Simulation summary

Task: estimate the r²SCAN+rVV10 result for AlPS₄ (space group P2₁/c).
Answer: hole mass (at 4° from c) 0.74 m_e, hole mass (along b) 2.1 m_e and hole mass (at 4° from the normal to the bc plane) 24 m_e